Simulation summary

CsPH2Cl8 (P-1)
functional: hybrid DFT (HSE06)
calculated Eg^dir: 3.52 eV
calculated band gap with SOC: 3.36 eV

BaSiO3 (C2/c)
functional: DFT (r2SCAN)
closest Si–O contact distance: 1.59 Å
closest Ba–O contact distance: 2.66 Å

monoclinic Tl2PaSb2Se6 (C2/m)
functional: hybrid DFT (HSE06)
calculated Eg^dir: 1.86 eV

rhombohedral Sc3HfAl8 (R3m)
functional: DFT (r2SCAN)
Fermi-level density of states g(EF) in the presence of SOC: 0.39 per eV per atom
cohesive energy per atom with spin-orbit coupling (SOC): 4.42 eV atom⁻¹

novgorodovaite (Ca2(C2O4)Cl2·2H2O)
functional: DFT (r2SCAN)
electron effective mass along the a axis: 2.5 m0
electron effective mass along [010]: 3.0 m0
out-of-plane (⊥ ab) electron effective mass m*: 46 m0

tetragonal Ag2AuS2 (I4/mmm)
functional: r2SCAN+rVV10
shear modulus G: 13.7 GPa
E: 38.3 GPa
Poisson's coefficient ν: 0.40
calculated density: 7.85 g cm⁻³
bulk modulus: 58.8 GPa
universal anisotropy factor AU: 15

monoclinic NiRh3Se8 (C2/m)
functional: r2SCAN+rVV10
real permittivity ε′ at 633 nm: 1.1
imaginary dielectric function ε2(633 nm): 17

tetragonal Rh3CuIn2 (P4/mmm)
functional: DFT (r2SCAN)
L*: 79
redness (a*): -1
CIELAB b* (+ yellow, − blue): 3
CIE 1976 a,b chroma: 3

Zr2Ru (I4/mmm)
functional: DFT (r2SCAN)
atomic volume: 19 Å³ per atom

AcMgSnBr (R-3m)
functional: r2SCAN + SOC
Eg (r2SCAN+SOC): 0.76 eV

monoclinic SiSe (C2)
functional: r2SCAN+rVV10
Bader volume averaged over Si sites: 14.9 Å^3
Bader volume averaged over Se sites: 37.5 Å^3

LaNiZn3 (Cmcm)
functional: DFT (r2SCAN)
unscreened free-carrier plasma energy ħω_p: 4.32 eV
minimum principal-axis bare plasma energy ħω_p,min: 3.59 eV
lowest plasmon energy ħω_pl: 12.78 eV
plasmonic FOM (−Re ε/Im ε) at 633 nm: 0.35
solar absorptivity of the opaque material: 34 %
T_lum (film thickness 10 nm): 24 %

tetragonal TiMnCo2Rh2Al2 (P-4m2)
functional: r2SCAN + SOC
orbital magnetic moment of cobalt with spins along the a axis: 0.027 μB
orbital magnetic moment of rhodium with spins along the a axis: 0.000 μB

hexagonal Hf3Pd2In3 (P-62m)
functional: DFT (r2SCAN)
formation energy per atom: -0.5 eV atom⁻¹

orthorhombic In5Se5Br (Pmn2_1)
functional: r2SCAN+rVV10 shifted to the HSE06 gap
refractive index na at 589 nm: 3.53
RI at 589 nm (along b): 3.52
nc(589 nm): 3.36

monoclinic Y4RhIr (C2/c)
functional: DFT (r2SCAN)
Y 4d PDOS at EF (states/eV/Y atom): 0.97
Rh 4d PDOS at EF (states/eV/Rh atom): 0.21
Ir 5d PDOS at EF (states/eV/Ir atom): 0.24